Computed values

## TaNb3AsP3 (space group Cm, monoclinic)
PET-OMat-S (machine-learned potential) results
V/N: 16.5 Å³ per atom

## Ga2Al3Sb5 (space group Imm2, orthorhombic)
r²SCAN results
V/N: 29.3 Å³ per atom

## Sn5CGe4 (space group Imm2, orthorhombic)
PET-OMat-S (machine-learned potential) results
V/N: 26.8 Å³ per atom

## CdZnAlGa3O8 (space group Cm)
MACE-MPA-0 (machine-learned potential) results
V/N: 11.1 Å³ per atom

## ZrTiGe2Si2 (space group C2, monoclinic)
GGA-PBEsol results
V/N: 15.8 Å³ per atom

## HfPbSi2O8 (space group Cmm2, orthorhombic)
GGA-PBE results
V/N: 10.7 Å³ per atom

## Ni2GeSi (space group P21, monoclinic)
GGA-PBE results
V/N: 12.4 Å³ per atom

## Fe2CoNiB2 (space group Fmm2, orthorhombic)
PET-OMat-S (machine-learned potential) results
V/N: 8.8 Å³ per atom

## PbCaTi2O6 (space group I-42m, tetragonal)
DFT-LDA results
V/N: 11.3 Å³ per atom

## Pt3Au (space group Pm-3m, cubic)
MACE-MPA-0 (machine-learned potential) results
V/N: 16.1 Å³ per atom

## AgHF2 (silver hydrogen fluoride) (space group R-3m, rhombohedral)
GGA-PBE results
V/N: 15.0 Å³ per atom

## AlNb2 (space group P63/mmc, hexagonal)
SevenNet-0 (machine-learned potential) results
V/N: 17.4 Å³ per atom

## Co2PtTiAl4 (space group Amm2)
vdW-DF-C09 results
V/N: 13.5 Å³ per atom

## Al3GaP2As2 (space group R3m, rhombohedral)
GFN1-xTB (tight binding) results
V/N: 21.8 Å³ per atom

## Hf2CoNi2PtSi4 (space group Cm)
PET-OMat-S (machine-learned potential) results
V/N: 14.1 Å³ per atom

## Zn4SeS3 (space group Cm)
PET-MAD-S 1.6 (machine-learned potential) results
V/N: 20.3 Å³ per atom

## In4Sn3Pb (space group I-42m, tetragonal)
MACE-MPA-0 (machine-learned potential) results
V/N: 28.7 Å³ per atom

## Nb2CN (space group Imm2, orthorhombic)
r²SCAN results
V/N: 11.2 Å³ per atom

## InScO3 (space group R3c, rhombohedral)
GGA-PBEsol results
V/N: 12.1 Å³ per atom

## CdZnSe2 (space group P-4m2, tetragonal)
Stillinger-Weber (force field) results
V/N: 25.1 Å³ per atom

## GaAlN2 (space group P3m1)
GGA-PBE results
V/N: 11.2 Å³ per atom

## Hf4AgZnAlGa5 (space group P-1)
GGA-PBE results
V/N: 17.3 Å³ per atom

## Ga5Al3N3SbAs4 (space group P3m1, trigonal)
DFT-LDA results
V/N: 18.1 Å³ per atom

## NbCr2Ga (space group Ama2, orthorhombic)
GGA-PBEsol results
V/N: 13.4 Å³ per atom